First-principles data

Q: What does DFT (r2SCAN) give for Ba2Sr2Sn3Si5 (space group Cm) (-3% isotropic strain within the (001) plane)?
A: The N(E) within ~0.4 eV of EF is 0.177 states/eV per atom and the ⟨σ∥⟩ (tension positive) is -3.152 GPa.

Q: What does PET-OMat-S (machine-learned potential) give for PtCuAl (space group F-43m)?
A: The min. optical phonon freq. at Γ (imag. as negative) is 177.9 cm⁻¹.

Task: estimate the DFT (r2SCAN) result for CaSnO2S (space group P4/mmm) (remark: doubtful: it includes the strain energy of another functional's geometry).
Answer: formation energy -1.8 eV atom⁻¹

Task: estimate the DFT-PBEsol result for TaZrSi2 (space group R-3m) (using the TaNbSi2 cell parameters).
Answer: mean NN distance 2.531 angstrom and average distance from the Zr site to its 6 nearest neighbors 2.590 angstrom

Task: estimate the DFT (r2SCAN) result for Ru4RhCoAl6 (space group P4mm).
Answer: computed band gap 0.0 eV

Q: What does PET-MAD-S 1.6 (machine-learned potential) give for LiAsSe2 (space group C2/m) (started as P-1)?
A: The bulk modulus is 22 GPa.

Task: estimate the DFT (LDA) result for a sheet of PtAsF (+1.5% uniaxial strain in its plane, at right angles to a shortest lattice vector).
Answer: min. optical phonon freq. at Γ (imag. as negative) 184.5 cm⁻¹

Q: What does DFT-PBE give for InGaTe3 (space group P6_3/mmc)?
A: The theoretical density is 5.670 g cm⁻³, the mean NN distance is 2.857 angstrom, the cell parameter a is 4.621 angstrom, the unit-cell edge length c is 17.97 angstrom and the first-shell ⟨d⟩ at the Te site is 2.947 angstrom.

Task: estimate the DFT (r2SCAN) result for LiNiAl2 (space group Fm-3m).
Answer: cell volume per atom 12 Å³ per atom

Task: estimate the DFT-PBE result for trigonal Te (space group P3_121) (-1.5% isotropic strain within the (10-10) plane).
Answer: unit-cell edge length c 5.868 angstrom, theoretical density 6.115 g cm⁻³, mean NN distance 2.887 angstrom, smallest first-neighbour distance of tellurium 2.883 angstrom, longest center-to-vertex distance in the Te coordination polyhedron 2.894 angstrom and ε⊥ (normal to the (10-10) plane) 1.867 %
In experiments on unstrained Te (hexagonal (trigonal symmetry), P3121), a = 4.45, c = 5.91 Å. In experiments on unstrained Te (hexagonal-rhombohedral, P3121), the density is 6.25 g/cm³.

Task: estimate the DFT-PBE result for TaN (space group P-6m2) (using the VN cell parameters).
Answer: N(E) within ~0.2 eV of EF 0.078 states/eV per atom, Voigt–Reuss–Hill shear modulus 400.8 GPa, VRH Young's modulus 1039 GPa, elastic modulus C11 1234 GPa, elastic modulus C12 661.9 GPa and elastic modulus C13 554.3 GPa
Experiment gives unstrained TaN (hcp) a Young's modulus of 575.6 GPa.

Task: estimate the PET-OMAD-S (machine-learned potential) result for BaSe3 (space group P-42_1m) (+2.25% (001) biaxial strain, out-of-plane dimension fixed) (remark: without LO-TO splitting).
Answer: highest phonon wavenumber at q = 0 (without LO–TO splitting) 240 cm⁻¹